Formula & Space group & Case & Functional & Result & experimental value \\
\hline
NiTiTeO6 & P42nm & - & r2SCAN+U & density 5.67 g/cm^3; energy relative to the most stable decomposition products -28 meV atom⁻¹ & - \\
Ru$_5$Ir$_3$ & Pmm2 & - & r2SCAN meta-GGA & density 16.32 g/cm^3; energy relative to the most stable decomposition products 31 meV atom⁻¹; cohesive energy E$_c$ 6.63 eV atom⁻¹; DOS at the Fermi level 0.80 per eV per atom & - \\
Ca$_4$S$_3$ & R$\bar{3}$m & - & vdW-DF3-opt2 & density 2.41 g/cm^3; energy relative to the most stable decomposition products 42 meV atom⁻¹; DOS at the Fermi level 0.25 per eV per atom & - \\
BiSc$_3$S$_6$ & P2$_1$/m & - & r2SCAN+D4 & density 4.29 g/cm^3; energy relative to the most stable decomposition products 38 meV atom⁻¹ & - \\
Ca$_4$ZrN$_4$ & P$\bar{1}$ & - & r2SCAN meta-GGA & density 3.35 g/cm^3; energy relative to the most stable decomposition products -7 meV atom⁻¹; cohesive energy E$_c$ 5.01 eV atom⁻¹ & - \\
Sc$_{35}$CuSb$_{18}$P$_{18}$ & P3m1 & - & r2SCAN meta-GGA & density 4.61 g/cm^3; energy relative to the most stable decomposition products 46 meV atom⁻¹; cohesive energy E$_c$ 4.82 eV atom⁻¹; DOS at the Fermi level 0.29 per eV per atom & - \\
Mg$_2$ZnWO$_6$ & R3 & - & r2SCAN meta-GGA & density 6.16 g/cm^3; energy relative to the most stable decomposition products 36 meV atom⁻¹; cohesive energy E$_c$ 5.46 eV atom⁻¹ & - \\
Ag$_2$ZnSiTe$_4$ & I$\bar{4}$ & - & r2SCAN+rVV10 & density 5.80 g/cm^3; energy relative to the most stable decomposition products 1 meV atom⁻¹; cohesive energy E$_c$ 3.05 eV atom⁻¹ & - \\
InSb7(PO4)8 & P1 & no spin & rev-vdW-DF2 & density 4.39 g/cm^3 & - \\
Ce$_3$Rh$_4$Si$_4$ & Immm & - & r2SCAN meta-GGA & density 7.61 g/cm^3; energy relative to the most stable decomposition products 3 meV atom⁻¹; cohesive energy E$_c$ 5.83 eV atom⁻¹; DOS at the Fermi level 1.02 per eV per atom & - \\
BaIr$_2$Si$_2$ & P2$_1$/c & - & r2SCAN meta-GGA & density 9.33 g/cm^3; energy relative to the most stable decomposition products -125 meV atom⁻¹; cohesive energy E$_c$ 6.08 eV atom⁻¹; DOS at the Fermi level 0.31 per eV per atom & - \\
Sr$_2$HoNbO$_6$ & Fm$\bar{3}$m & - & r2SCAN meta-GGA & density 6.09 g/cm^3; energy relative to the most stable decomposition products 64 meV atom⁻¹ & - \\
Zr$_2$SiAs$_3$ & Pmn2$_1$ & - & r2SCAN meta-GGA & density 6.48 g/cm^3; energy relative to the most stable decomposition products 22 meV atom⁻¹; cohesive energy E$_c$ 5.01 eV atom⁻¹; DOS at the Fermi level 0.19 per eV per atom & - \\
UTaC$_2$ & R$\bar{3}$m & - & r2SCAN meta-GGA & density 14.21 g/cm^3; energy relative to the most stable decomposition products -78 meV atom⁻¹; cohesive energy E$_c$ 7.76 eV atom⁻¹; DOS at the Fermi level 0.70 per eV per atom & - \\
ScAsTe & P4/nmm & - & r2SCAN+D4 & density 6.22 g/cm^3; energy relative to the most stable decomposition products 49 meV atom⁻¹; DOS at the Fermi level 0.31 per eV per atom & - \\
rock-salt ZrN & Fm-3m & no spin & r2SCAN+rVV10 & density 7.28 g/cm^3; cohesive energy E$_c$ 7.39 eV atom⁻¹; DOS at the Fermi level 0.322 per eV per atom & ZrN (NaCl type, Fm-3m): cohesive energy = 7.52 eV per atom; ZrN (fcc, Fm-3m): density = 7.09 g/cm³ \\